First-principles data

Sr2Ga2O5 (No. 61); DFT-r2SCAN; mean Sr Bader volume: 16.5 Å3; mean Ga Bader volume: 9.1 Å3; mean O Bader volume: 15.5 Å3
ScCoSn2 (No. 63); DFT-r2SCAN; mean Sc Bader volume: 12.4 Å3; mean Co Bader volume: 16.2 Å3; mean Sn Bader volume: 23.7 Å3
Er2Al3Ge4 (No. 64); DFT-r2SCAN; mean Er Bader volume: 16.4 Å3; mean Al Bader volume: 9.1 Å3; mean Ge Bader volume: 27.4 Å3
NiPt2 (P21/c); DFT-r2SCAN; mean Ni Bader volume: 10.2 Å3; mean Pt Bader volume: 16.0 Å3
Fe3C-type Pt3Si; DFT-r2SCAN; mean Pt Bader volume: 17.3 Å3; mean Si Bader volume: 7.3 Å3
Ba3GaN3 (P63/m); DFT-r2SCAN; mean Ba Bader volume: 28.7 Å3; mean Ga Bader volume: 14.7 Å3; mean N Bader volume: 19.8 Å3
IrAsSe (No. 29); DFT-r2SCAN; mean Ir Bader volume: 18.1 Å3; mean As Bader volume: 16.3 Å3; mean Se Bader volume: 19.0 Å3
TaTe3 (No. 11); r2SCAN+rVV10; mean Ta Bader volume: 15.4 Å3; mean Te Bader volume: 31.6 Å3
Sc2H (No. 33); DFT-r2SCAN; mean Sc Bader volume: 18.4 Å3; mean H Bader volume: 9.7 Å3
Ba2LaCrO6 (No. 12); r2SCAN+U; mean Ba Bader volume: 23.1 Å3; mean La Bader volume: 17.1 Å3; mean Cr Bader volume: 6.2 Å3; mean O Bader volume: 13.4 Å3
La2Mg4PdCu (No. 38); DFT-r2SCAN; mean La Bader volume: 27.5 Å3; mean Mg Bader volume: 13.4 Å3; mean Pd Bader volume: 42.4 Å3; mean Cu Bader volume: 38.0 Å3
La8SbP3Te4 (No. 166); r2SCAN+rVV10; mean La Bader volume: 23.8 Å3; mean Sb Bader volume: 41.3 Å3; mean P Bader volume: 33.9 Å3; mean Te Bader volume: 42.6 Å3
Ra2MnNpO6 (Fm-3m); r2SCAN+U; mean Ra Bader volume: 25.3 Å3; mean Mn Bader volume: 9.5 Å3; mean Np Bader volume: 13.6 Å3; mean O Bader volume: 13.6 Å3
ScNbW4 (No. 216); DFT-r2SCAN; mean Sc Bader volume: 10.5 Å3; mean Nb Bader volume: 16.4 Å3; mean W Bader volume: 20.0 Å3
LiAcNbN3 (No. 15); DFT-r2SCAN; mean Li Bader volume: 3.2 Å3; mean Ac Bader volume: 21.9 Å3; mean Nb Bader volume: 10.7 Å3; mean N Bader volume: 16.0 Å3
La2MnIr4Si3 (P-4m2); DFT-r2SCAN; mean La Bader volume: 19.5 Å3; mean Mn Bader volume: 11.5 Å3; mean Ir Bader volume: 22.9 Å3; mean Si Bader volume: 12.0 Å3